We ran PW6B95-D3(BJ)//ωB97X-D3(BJ) on the pre-reaction complex of the gas-phase protolysis MoBr4 + HN(CH3)2 → Mo(N(CH3)2)Br3 + HBr (triplet) (remark: not checked against measurements) and found that its ΔH(298 K) relative to separated reactants is -106.4 kJ/mol.

We ran DLPNO-CCSD(T)/CBS//B3LYP-D4 plus ωB97M-V/SMD solvation on HF2⁻ attack on a SiF3-OSi(OH)3 cluster representing SiO2 with Si–O bond rupture in aqueous medium (1 further explicit water, etchant at 1 mol/L, associative path) (remark: this method missed its lab check; with so few waters the separated reactants lie too high, so the etchant seems too reactive) and found that its Gibbs free energy change for forming the third intermediate (adduct) from the isolated reactants at 25 °C is -38.3 kJ/mol, its ΔG(isolated reactants → Si–O cleavage TS4) at 25 °C is -28.7 kJ/mol and its ΔGPC relative to isolated reactants (T = 25 °C) is -45.3 kJ/mol.

When an O atom (bonded to 1 In and 3 Ga; 2.95 Å from the defect) at an O vacancy holding two H (charge +2; as one H on metal and a hydroxyl; the missing O was bonded to 1 In, 2 Ga and 1 Zn; nearest metals Ga at 1.8 Å, Ga at 2.3 Å, In at 2.4 Å, Zn at 2.8 Å and Ga at 3.4 Å) in amorphous mixed oxide of indium, gallium and zinc in the atomic proportions 2:3:1 is calculated with DFT-r2SCAN (remark: such values missed their lab check; a learned potential made the glass), the ¹⁷O quadrupole coupling constant (C_Q) is 3.00 MHz and the EFG asymmetry parameter η is 0.55.

When C on Si's site next to interstitial Li in alpha-quartz SiO2 [P3221] (charge 0, spin 1/2, about C1 symmetry, nucleus: O with 1 C at 1.40 Å, 1 Si at 1.66 Å and 1 Li at 1.98 Å, 1.4 Å from the atom with the most spin) is calculated with DFT-HSE06, the principal component of A(¹⁷O) with the smallest absolute value is -6.50 MHz, the intermediate-magnitude principal value of the ¹⁷O hyperfine tensor is -7.03 MHz, the oxygen-17 hyperfine interaction tensor eigenvalue farthest from zero is -47.6 MHz and the core spin-polarisation contribution to A_iso(¹⁷O) is 9.27 MHz.

We ran HISS on Ir replacing Ga in GaP (net spin 3 μB at charge -1 and 2 μB at charge -2) (remark: the spin is unsure; from an extrapolated curve; such barriers missed their lab check, and real ones can be far lower) and found that its classical barrier for electron capture at charge state -1 (configuration-coordinate diagram) is 0.05 eV.

When H interstitial in amorphous In-W-O (In:W = 5:1) is calculated with DFT-r2SCAN (remark: a learned potential made the glass; not checked against measurements; the RPA puts such levels lower in energy; single trapped electrons weren't searched, and may be lower in hybrids), the standard deviation over sites of the Fermi level at which charge states +1 and -1 have equal formation energy is 0.16 eV, the σ of ε(+1/-1) over sites, after any downhill hop at each charge is 0.16 eV and the RMS deviation of the transition level E(+1/-1) from its site average (only the hydride considered at q = -1) is 0.17 eV.

When Cu replacing Si in Mo3Si [Pm-3n] is calculated with DFT-r2SCAN, the QTAIM atomic charge q(Cu) is -0.48 e, the local magnetic moment on Cu is 0 μB, the relaxation volume is -0.1 Å^3 and the shortest copper-molybdenum distance is 2.73 Å.

We ran HSE06 on r2SCAN geometries on a Zn atom (bonded to 5 O at 2.03 to 2.28 Å) in a-In-Zn-O (cation ratio In:Zn = 1:5) (defect-free, quenched sample 5) (remark: such values missed their lab check; a learned potential made the glass) and found that its ⁶⁷Zn quadrupolar coupling constant C_Q is 18.0 MHz.

We ran PBEsol + Landauer transport on the interstitially N-doped (011) twin boundary in MnP-type NiSi (1.51 solute atoms per nm²) (remark: the same calculation in r2SCAN missed its lab check on pure metals' clean boundaries; may not be converged) and found that its increase in resistance-area product over the clean boundary is 0.45 fΩ m², its area-specific resistance is 2.23 fΩ m², its R̄ is 55.9 % and its Landauer–Büttiker conductance per unit area is 0.2512 ×10¹⁵ S/m².

When the CH3 adsorbate on the Al/Sc-terminated Al3Sc(111) slab with a pre-existing Sc adlayer of 10.3 atoms nm⁻² (1.16 nm² cell) is calculated with rev-vdW-DF2 (remark: this method missed its lab check on clean surfaces), the ΔE_ads (negative for stable adsorption) is -2.84 eV and the weakening of adsorption relative to the clean surface (positive if weaker) is -0.67 eV.

When P21/c Hf0.5Zr0.5O2 with 12.5% of the cations replaced by Y and 6.25% by Mo (stress-free, one quasi-random Hf13Zr13Y4Mo2O64 cell) is calculated with DFT-HSE06 (remark: not checked against measurements), the calculated VBM–CBM gap (counting any defect levels) is 3.19 eV.

When Cl on As's site in Al2SbAs [P-4m2] (an ordered alloy) is calculated with r2SCAN+rVV10 with HSE06 band edges, the most positive stable charge state is 2 e and the lowest value of q among the stable charge states is 0.00 e.

We ran optB86b-vdW on r2SCAN geometries on Sn migration by the vacancy mechanism in V2AlC [P63/mmc] (on Al's site, paired with a vacancy of Al) (remark: not checked against measurements) and found that its vacancy–solute binding energy, positive for attraction is 0.33 eV.

When the O-H pair (O(As)–H(i)) in GaAs (charge +1, spin 1/2, about Cs symmetry, nucleus: Ga with 1 H at 2.26 Å and 3 As at 2.43 to 2.45 Å, with the most spin) is calculated with r2SCAN on HSE06 geometries (remark: this charge is never the stable one; the isotropic part lacks core polarization; in a test radical the isotropic part was over 25% off the all-electron value), the isotropic hyperfine parameter a(⁶⁹Ga) is 846 MHz and the b(⁶⁹Ga) (axial hf term, A∥ = a + 2b) is 96.7 MHz.

We ran HSE06-D3(BJ)//r2SCAN+rVV10 on the reaction BCl3(g) → BCl2* + Cl* (dissociative adsorption) at the two atoms of the upper terrace's last dimer (bare Si and bare Si) on otherwise H-covered Si(001)-(2×1) with SB steps (rebonded) (4.73 nm² cell) (remark: not checked against measurements; a bare dimer is flat rather than buckled in some state) and found that its adsorption energy before reaction (negative if bound) is -0.42 eV and its reaction energy relative to the separated reactants is -2.42 eV.

We ran HSE06 (relaxed in HSE06) on a single H substituting for one O in amorphous In–Ge oxide of composition In:Ge = 5:1 (remark: a learned potential made the glass; not checked against measurements) and found that its site-to-site standard deviation of the H incorporation energy into the vacancy from H2 gas, per H, q = 0 (empty) and q = +1 (filled), EF at the CBM is 0.30 eV and its site-to-site standard deviation of the H incorporation energy into the vacancy from H2 gas, per H, q = +2 (empty) and q = +1 (filled), EF at the CBM is 0.43 eV.

We ran TASK on a Si dangling bond (backed by three C) with added SH near the interface of Al2O3 on 4H-SiC(0001) (0.9 Å into the 4H-SiC from interface 1, the Si face, (0001), of 4H-SiC against Al2O3) (remark: one site in one model; a lower structure may be missing; the passivant also bonds to other atoms; the passivant doesn't stay bonded at the defect; the defect moves or rebonds away from this site; a nearby site is lower; a lower state of another sort isn't counted; its depth differs with its charge; the same calculation in HSE06 missed its lab check) and found that its (+2/0) charge transition level above the VBM of 4H-SiC is 0.09 eV.

When WC [P-6m2] (WC-type structure, in shear on (0001) along [2-1-10], other stresses relaxed) is calculated with DFT-PBEsol (remark: not checked against measurements; in r2SCAN an instability sets in before the peak), the engineering shear strain γ at the ideal shear strength is 23 %.

When an In atom (bonded to 5 O; to 6 O without the defect; 2.63 Å from the defect) at an O vacancy (charge +2; the missing O was bonded to 3 In; nearest metals In at 2.5 Å, In at 2.6 Å, In at 2.6 Å, In at 3.4 Å and In at 3.4 Å) in a-In-Zn-O (cation ratio In:Zn = 5:1) is calculated with HSE06 on r2SCAN geometries (remark: such values missed their lab check, which had only other elements; a learned potential made the glass), the ¹¹⁵In quadrupolar coupling constant C_Q is 400 MHz.

When an O atom (bonded to 2 Ga and 1 Zn at 1.87 to 1.97 Å) in a-Ga-Zn-O (cation ratio Ga:Zn = 1:1) (defect-free, quenched sample 5) is calculated with DFT-r2SCAN (remark: such values missed their lab check; a learned potential made the glass), the ¹⁷O quadrupole coupling constant (C_Q) is 5.32 MHz and the EFG asymmetry parameter η is 0.15.

When a threefold-coordinated Ge defect (bonded to three Ge) to which Cl is added, near the interface of GeO2 on (001)-oriented Ge (1.4 Å into the Ge from interface 2) is calculated with DFT-HSE06 (remark: one site in one model), the total spin magnetisation in charge state 0 is 0.00 μB, the shortest interatomic distance from the Cl atom to a bonded neighbour, Ge, charge state 0 is 2.180 Å and the IAO-based partial atomic charge on Cl at total charge 0 is -0.21 e.

When the reaction Ge-Se + CH3OH → Ge-OCH3 + H-Se of one molecule with one Ge-Se bond in amorphous GeSe (at one 2.58 Å bond picked as typical, with the attacked Ge bonded to 2 Se and 1 Ge, and the leaving Se to 3 Ge at angles of 92° and 93° to the bond) is calculated with rev-vdW-DF2 on r2SCAN+rVV10 geometries (remark: barely checked against measurements; a learned potential made the glass; other bonds change too; probably about 0.2 eV too low, to judge by coupled cluster on molecules), the reaction barrier measured from the molecule's most stable state beside the bond is 1.78 eV.

We ran DFT-r2SCAN on the W-Zn pair (W(In)–Zn(In)) in bixbyite In2O3 (charge +2, on the In site with 6 O at 2.13 to 2.23 Å) and found that its Bader atomic charge at a single In site (distance to defect centre: 4.3 Å) is 1.94 e and its Bader atomic charge at a single In site (distance to defect centre: 4.9 Å) is 1.94 e.

When the gas-phase reaction Hf(CH3O)(MeCp)2(CH3) + cyclo[NHSiH2NHSiH2] → Hf(NHSiH2NHSiH2(cyclo[C(CH3)CHCHCHCH]))(CH3O)(MeCp)(CH3) (second reactant: a molecular model of a silazane ring of two Si; surface modeled: silicon nitride) is calculated with ωB97X-D3(BJ) (remark: the new group bends back onto the metal, which a surface may not allow), the Hf···C distance for the cleaved bond in the product is 5.24 Å, the Mayer bond index for the cleaved Hf-C bond in the product is 0.00, the r(Hf–N) for the bond formed in the product is 2.11 Å, the Mayer bond index for the Hf-N bond formed in the product is 0.89, the r(Si–C) for the bond formed in the product is 1.93 Å and the Mayer bond index for the Si-C bond formed in the product is 0.83.

When an O atom (bonded to 3 Ga; 2.82 Å from the defect) at an O vacancy holding one H (charge +1; as H on metal; the missing O was bonded to 2 Ga and 1 Zn; nearest metals Ga at 1.7 Å, Zn at 2.0 Å, Ga at 2.5 Å, Zn at 2.9 Å and Ga at 3.1 Å) in amorphous Ga-Zn oxide (Ga:Zn = 2:1) is calculated with HSE06 on r2SCAN geometries (remark: such values missed their lab check; a learned potential made the glass; includes a lasting rearrangement of the glass), the ¹⁷O quadrupole coupling constant (C_Q) is 5.43 MHz.

We ran rev-vdW-DF2//r2SCAN+rVV10 on the reaction Ga* + 3 F* + H(Me2amd)(g) → Ga vacancy + GaF2(Me2amd)(g) + HF(g) (Me2amd = N,N'-dimethylacetamidinate) at a top Ga atom (originally bonded to 5 F) on amorphous GaF3 model (1.39 nm² cell) (remark: r2SCAN+rVV10 missed its lab check on which materials etch; one site of one small amorphous model) and found that its overall reaction energy per atom removed is 1.78 eV.

We ran r2SCAN+rVV10 on the band of the antisymmetric C-H stretch of CH3 bonded to Si (2 modes per cell) at the reacting site after the step SiH3CH3(g) → SiH2CH3* + H* (at two bonded surface atoms (bare Ge and bare Ge)) on Ge(110) covered with hydrogen except at the reacting site (1.4 nm² cell) (remark: not checked against measurements; the product may have lower forms) and found that its IR intensity per cell with the field normal to the surface is 2.4 km/mol.

When Si–H bond cleavage in SiH(OH)2-H by OH⁻ in aqueous solution (3 further explicit waters, etchant at 1 mol/L, associative path) is calculated with r2SCAN-D4/SMD//B3LYP-D4 (remark: this method missed its lab check), the relative Gibbs energy of the pre-reactive complex (25 °C, separated reactants as zero) is -14.0 kJ/mol, the activation free energy from the separated reactants to the first transition state (Si–O bond formation) at 25 °C is 32.7 kJ/mol, the free energy of intermediate 1 (adduct) at 25 °C with respect to the separated reactants is 3.9 kJ/mol, the Gibbs energy of the Si–H cleavage transition state (TS2) at 25 °C measured from the reactants at infinite separation is 23.0 kJ/mol, the ΔG(IM2) relative to isolated reactants (bond cleaved, new group on central atom, T = 25 °C) is -14.6 kJ/mol and the ΔG(TS3, H transfer) vs. separated reactants at 25 °C is -13.1 kJ/mol.

When a Zn atom (neighbours O at 1.87, 1.94, 2.09 and 2.10 Å; nearest metal Zn at 2.85 Å; 2.52 Å from the defect) at interstitial H (charge +1; as a hydroxyl; nearest metals Ga at 2.3 Å, Zn at 2.4 Å, Zn at 2.5 Å, Zn at 2.5 Å and Ga at 2.9 Å) in low-density a-InGaZnO4 model with ρ = 5.53 g·cm⁻³ is calculated with r2SCAN ΔSCF (remark: not checked against measurements; a learned potential made the glass; without the cell's charged background, about 0.2 eV higher per unit of positive charge), the ΔBE(Zn 2p) relative to the Zn mean in the defect-free film is 0.42 eV.

We ran binary-encounter-Bethe (BEB) theory on G0W0 levels//ωB97X-D3(BJ) on gaseous SO2Cl (name: chlorodioxosulfur) (remark: not checked against measurements) and found that its σ_ion (total, electron impact, 12 eV) is 0.0312 Å², its σ_ion (total, electron impact, 15 eV) is 0.592 Å², its σ_ion (total, electron impact, 20 eV) is 2.28 Å², its σ_ion (total, electron impact, 30 eV) is 5.10 Å², its σ_ion (total, electron impact, 50 eV) is 7.79 Å² and its σ_ion (total, electron impact, 70 eV) is 8.60 Å².

We ran transition-state theory with Eckart tunneling on PW6B95-D3(BJ)//ωB97X-D3(BJ) on the abstraction Si(OCH3)4(g) + CH3(g) → Si(OCH2)(OCH3)3(g) + CH4(g) and found that its log10 rate constant (cm3 molecule-1 s-1, 100 °C, high-P limit) is -16.9, its log10 rate constant (cm3 molecule-1 s-1, 200 °C, high-P limit) is -16.2, its log10 rate constant (cm3 molecule-1 s-1, 300 °C, high-P limit) is -15.6 and its log10 rate constant (cm3 molecule-1 s-1, 400 °C, high-P limit) is -15.2.

We ran PBEsol on HSE06 geometries on the Ga-Ga pair (Ga(Al)–Ga(Al)) in α-Al2O3 (charge +1, spin 1/2, about C1 symmetry, nucleus: Al with 6 O at 1.85 to 1.97 Å, 3.31 Å from the atom with the most spin) and found that its N↑ − N↓ in the atom's Voronoi cell is 0.000 electrons.